{"formula": "tetragonal Sn1 Te1 Zr1", "sg": "P4/nmm, No. 129", "xc": "DFT-PBEsol", "V/N [Å^3/atom]": 23.7}
{"formula": "damiaoite (PtIn2)", "case": "+2.25% axial strain along [110] at fixed cross-section", "xc": "WC", "DOS within ~0.2 eV of E_F [states/eV per atom]": 0.390, "average electron speed at the Fermi level [10⁵ m/s]": 11.11, "ΔE vs. the undeformed cell [meV atom⁻¹]": 4.713, "uniaxial normal stress (compression negative) [GPa]": 2.914}
{"formula": "IrNi", "sg": "P4/mmm", "xc": "DFT-PBEsol", "DOS within ~0.2 eV of E_F [states/eV per atom]": 1.131, "average electron speed at the Fermi level [10⁵ m/s]": 3.984, "polycrystalline shear modulus in the Voigt-Reuss-Hill approximation [GPa]": 146.2, "aggregate Young's modulus Y (VRH) [GPa]": 379.0, "C11 [GPa]": 515.7, "C12 [GPa]": 201.4}
{"formula": "HfSnPtSe3S3", "sg": "P1", "xc": "DFT-HSE06", "calculated bandgap energy [eV]": 1.69}